Calculated properties

[PET-MAD-S 1.6 (machine-learned potential)] Ba₂Ag₄CuGe₃ (P4̄m2): second-order elastic constant C44 = 16.25 GPa, polycrystalline Poisson's ratio ν (Hill average) = 0.357, longitudinal sound speed in the polycrystalline material = 3.482 km/s, v_t (polycrystal) = 1.642 km/s, θ_D^el = 194.3 K
[SevenNet-l3i5+D3(BJ) (machine-learned potential)] CsMgIrCl₆ (P312): second-order elastic constant C44 = 5.35 GPa, polycrystalline Poisson's ratio ν (Hill average) = 0.360, longitudinal sound speed in the polycrystalline material = 3.075 km/s, v_t (polycrystal) = 1.437 km/s, θ_D^el = 156.6 K
[SevenNet-l3i5 (machine-learned potential)] Hf₄Ru₃Zn (P4/mmm): second-order elastic constant C44 = 35.55 GPa, polycrystalline Poisson's ratio ν (Hill average) = 0.404, longitudinal sound speed in the polycrystalline material = 4.034 km/s, v_t (polycrystal) = 1.620 km/s, θ_D^el = 210.6 K
[PET-OMat-S (machine-learned potential)] K₂LiMnH₆ (P3̄m1): second-order elastic constant C44 = 4.01 GPa, polycrystalline Poisson's ratio ν (Hill average) = 0.212, longitudinal sound speed in the polycrystalline material = 4.042 km/s, v_t (polycrystal) = 2.444 km/s, θ_D^el = 334.5 K
[SevenNet-l3i5 (machine-learned potential)] CrMoSi₃C₅ (R3m): second-order elastic constant C44 = 36.99 GPa, polycrystalline Poisson's ratio ν (Hill average) = 0.376, longitudinal sound speed in the polycrystalline material = 8.624 km/s, v_t (polycrystal) = 3.842 km/s, θ_D^el = 580.4 K
[SevenNet-0+D3(BJ) (machine-learned potential)] CTe₂ (R3̄m) (remark: doubtful: it relaxed to a cell whose proportions differ from the given one's by over 8%): second-order elastic constant C44 = 1.96 GPa, polycrystalline Poisson's ratio ν (Hill average) = 0.344
[PET-OMat-S (machine-learned potential)] Ni₃Cd (I4/mmm): second-order elastic constant C44 = 68.92 GPa, polycrystalline Poisson's ratio ν (Hill average) = 0.357, longitudinal sound speed in the polycrystalline material = 4.845 km/s, v_t (polycrystal) = 2.282 km/s, θ_D^el = 326.1 K
[MACE-MPA-0 (machine-learned potential)] Ba₂NiCu₃Si₂ (P3m1): second-order elastic constant C44 = 9.12 GPa, polycrystalline Poisson's ratio ν (Hill average) = 0.298
[PET-OMat-S (machine-learned potential)] Pt₂Ti₃Si₄ (P3m1): second-order elastic constant C44 = 78.96 GPa, polycrystalline Poisson's ratio ν (Hill average) = 0.384, longitudinal sound speed in the polycrystalline material = 4.752 km/s, v_t (polycrystal) = 2.064 km/s, θ_D^el = 271.8 K
[GGA-PBEsol] CaCu (P6₃/mmc): second-order elastic constant C44 = 9.96 GPa, polycrystalline Poisson's ratio ν (Hill average) = 0.309, longitudinal sound speed in the polycrystalline material = 3.848 km/s, v_t (polycrystal) = 2.024 km/s, θ_D^el = 228.3 K
[PET-MAD-S 1.6 (machine-learned potential)] PbSi₆C₃Ge₄ (R3m): second-order elastic constant C44 = 42.28 GPa, polycrystalline Poisson's ratio ν (Hill average) = 0.279, longitudinal sound speed in the polycrystalline material = 5.902 km/s, v_t (polycrystal) = 3.265 km/s, θ_D^el = 416.8 K
[MACE-MPA-0 (machine-learned potential)] ordered Ta₀.₅Nb₀.₅N (P3̄m1): second-order elastic constant C44 = 143.5 GPa, polycrystalline Poisson's ratio ν (Hill average) = 0.321, longitudinal sound speed in the polycrystalline material = 7.366 km/s, v_t (polycrystal) = 3.780 km/s, θ_D^el = 568.9 K
[PET-OMat-S (machine-learned potential)] Zn₂SbV₃O₈ (R3̄m) (remark: not the ground state): second-order elastic constant C44 = 60.95 GPa, polycrystalline Poisson's ratio ν (Hill average) = 0.319, longitudinal sound speed in the polycrystalline material = 6.427 km/s, v_t (polycrystal) = 3.314 km/s, θ_D^el = 481.1 K
[PET-MAD-S 1.6 (machine-learned potential)] Ag₃TlGa₂Se₆ (I4̄): second-order elastic constant C44 = 21.01 GPa, polycrystalline Poisson's ratio ν (Hill average) = 0.361, longitudinal sound speed in the polycrystalline material = 3.462 km/s, v_t (polycrystal) = 1.613 km/s, θ_D^el = 182.0 K
[PET-OMat-S (machine-learned potential)] CoPd3 (P4/nmm): second-order elastic constant C44 = 72.74 GPa, polycrystalline Poisson's ratio ν (Hill average) = 0.351, longitudinal sound speed in the polycrystalline material = 4.667 km/s, v_t (polycrystal) = 2.235 km/s, θ_D^el = 308.6 K
[LDA] anti-ReO3-type Na₃N: second-order elastic constant C44 = 7.40 GPa, polycrystalline Poisson's ratio ν (Hill average) = 0.280, longitudinal sound speed in the polycrystalline material = 5.625 km/s, v_t (polycrystal) = 3.112 km/s, θ_D^el = 354.9 K